Computed values

Calculations on an O vacancy with added H and OH near the interface of amorphous SiO2 on monolayer MoS2 (within non-crystalline SiO2, 1.8 Å from interface no. 1) with HISS (remark: one site in one model; includes a wider rearrangement of the stack; a lower structure may be missing; not checked against measurements) yield a binding energy (positive if bound) relative to a free H atom and a free OH radical (Fermi level at the VBM of monolayer MoS2) of 7.30 eV. Calculations on an O vacancy with added H and OH near the interface of nitrided SiO2 on the polar faces of 4H-SiC (0.9 Å into the amorphous SiO2 from interface 1, the Si face, (0001), of 4H-SiC against nitrided SiO2) with HSE06 (remark: one site in one model; a lower structure may be missing; not checked against measurements) yield a binding energy (positive if bound) relative to a free H atom and a free OH radical (charge +2 before and after) of 8.78 eV, a binding energy (positive if bound) relative to a free H atom and a free OH radical (charge 0 before and after) of 7.07 eV, a binding energy (positive if bound) relative to a free H atom and a free OH radical (Fermi level at the VBM of 4H-SiC) of 8.78 eV, a binding energy (positive if bound) relative to a free H atom and a free OH radical (Fermi level at mid-gap of 4H-SiC) of 7.07 eV and a binding energy (positive if bound) relative to a free H atom and a free OH radical (Fermi level at the CBM of 4H-SiC) of 7.07 eV.